First-principles data

Pb2Ge5Si5 (P3m1, no. 156), neutral missing germanium atom (v(Ge)) (site 3 of 5), 36-site supercell, all Δμ = 0 relative to the elemental phases; PET-MAD-S 1.6 (machine-learned potential); formation enthalpy 3.74 eV
LaPt3Ga2 (P6/mmm, no. 191), aluminum substitutional on gallium (Al(Ga)), doped with 25% aluminum; MS2 (remark: doubtful); D(E) averaged from about 0.4 eV below to about 0.4 eV above E_F 0.455 states/eV per atom
SnSi7Ge8 (Pm, no. 6), neutral silicon on the germanium site (Si(Ge)) (site 7 of 8), 32 atoms/cell; HSE06@PBE; calculated largest energy gap near the Fermi level 0.793 eV; calculated E_gap (HOMO-LUMO) 0.793 eV
matlockite-type BaFI(100) slab (P4/nmm, no. 129), d_slab = 11.5 Å; RPBE (remark: doubtful: it includes the strain energy of another functional's geometry); γ_surf 0.17 J/m²
alpha-SnO, free-standing 2D crystal, 2 layers thick; DFT-LDA; energy of cleavage 0.58 J/m²
TiCoSi(100) slab (Pnma, no. 62), d_slab = 6.1 Å; GGA-PBEsol; D(E) averaged from about 0.2 eV below to about 0.2 eV above E_F 0.895 states/eV per atom
corundum-type In2O3 (R-3c), (0001) surface, 12.1 Å film; DFT-LDA; IP 6.83 eV [experiment: In2O3 (Ia-3): ionisation energy = 8.15 eV]
AuCu2Sn (Cmcm), (001) surface, 8.8 Å film; GGA-PBE; D(E) averaged from about 0.2 eV below to about 0.2 eV above E_F 0.313 states/eV per atom
SnGeSi2O8 (C2, no. 5); PBE+D3(BJ); hole conductivity effective mass (directional harmonic mean) 3.528 m0
B4SbP3 (P-43m, no. 215), neutral missing boron atom (v(B)), 32-site supercell, all Δμ = 0 relative to the elemental phases; PET-OMat-S (machine-learned potential); formation enthalpy 1.33 eV
MnP-type PdGe, aluminum substitutional on germanium (Al(Ge)), 1 out of 16; MACE-MPA-0 (machine-learned potential); energy of substitution -0.69 eV
Ga3Te2Se, Sb substituting for Te (site 4 of 4) in a sheet, 8.33% Sb; GGA-PBEsol; calculated largest energy gap near the Fermi level 1.422 eV; calculated E_gap (HOMO-LUMO) 0.000 eV